## SrRu₂As₂ in I4/mmm
DFT-PBEsol results
superconducting coherence length in the clean limit: 1827 nm
λ⟨ω²⟩: 111 meV²
London penetration depth λ_L in the clean limit: 68 nm
electron-phonon-coupling-weighted log-average phonon energy: 11.5 meV

## Se₆Br₂ in C2
r²SCAN+rVV10 results
calculated direct band gap: 1.48 eV

## In3Pb4 in R-3m
DFT-PBEsol results
electron-phonon-coupling-weighted log-average phonon energy: 5.2 meV
London penetration depth λ_L in the clean limit: 36 nm
superconducting coherence length in the clean limit: 204 nm
relative width of the superconducting gap distribution on the Fermi surface: 30 %
λ⟨ω²⟩: 42 meV²

## LiAcSb₂Se in I4/mmm
r²SCAN+rVV10 results
V/N: 27 Å3/atom

## Th₄SbTe₃ in Pm-3m
DFT (r2SCAN) results
V/N: 32 Å3/atom

## YPt₂In in P6₃/mmc
DFT-PBEsol results
formation energy: -1.0 eV per atom

## K2PdI2Br4 in C2/m
r²SCAN+rVV10 results
hole effective mass in the heaviest direction: 6.088 mₑ
separation ΔE between the top valence band and the next lower band at the hole band edge: 0.46 eV
max(m_e*, m_h*) over all directions: 6.09 mₑ
larger of the electron and hole density-of-states effective masses: 2.62 mₑ

## Li₂MgF₄ in C2/m
rev-vdW-DF2 results
V/N: 11 Å3/atom

## SnF₄ in R3m
hybrid DFT (HSE06) results
calculated direct band gap: 4.70 eV

## LiPbBiF₈ in I-4
DFT (r2SCAN) results
net magnetization: 0.0 μB/atom

## Ba₂HfS₄ in I4/mmm, start: r²SCAN
GW (G₀W₀@r²SCAN) results
calculated bandgap energy: 2.1 eV

## HfWB₂ in Amm2
DFT-PBEsol results
net magnetization: 0.0 μB/atom

## Na₃Ge₂Cl₇ in P1
hybrid DFT (HSE06) results
calculated direct band gap: 4.67 eV

## BaPdPbBi in Cmcm
DFT-PBEsol results
electron-phonon-coupling-weighted log-average phonon energy: 5.6 meV
London penetration depth λ_L in the clean limit: 76 nm
superconducting coherence length in the clean limit: 239 nm
relative width of the superconducting gap distribution on the Fermi surface: 31 %
λ⟨ω²⟩: 40 meV²

## Li2CdAl in F-43m
DFT-PBEsol results
formation energy: -0.2 eV per atom

## Hg₂Ge₂O₅ in C2/m
hybrid DFT (HSE06) results
electronic dielectric constant: 3.95
minimum optical phonon frequency at q = 0: 35 cm⁻¹
highest Γ-point phonon frequency including LO–TO splitting: 953 cm⁻¹

## Tl2TeO3 in Pmn21
DFT (r2SCAN) results
net magnetization: 0.0 μB/atom

## AlGeTe in R-3m
r²SCAN+rVV10 results
formation energy: -0.3 eV per atom

## K₂Ge₃O₇ in P4₂/mnm
r²SCAN+rVV10 results
V/N: 15 Å3/atom

## SbTe in Fm-3m
DFT (r2SCAN) results
V/N: 31 Å3/atom

## Ir4HgP12 in Im-3
DFT (r2SCAN) results
ρ: 8.36 g/cm³
energy above the convex hull of competing phases: 70 meV per atom
energy of cohesion: 4.73 eV per atom
density of states at the Fermi level: 0.01 per eV per atom

## Sc₂Se₃ in R-3
DFT-PBEsol results
calculated bandgap energy: 0.8 eV
experiment: Sc2Se3 (Fddd): band gap 2.13 eV

## Sc₂ZrNbN₄ in P4/mmm
DFT (r2SCAN) results
V/N: 11 Å3/atom

## Mn₂Ir₄P in I4/mmm
r²SCAN, from the Fermi surface results
average plasma frequency: 3.89 eV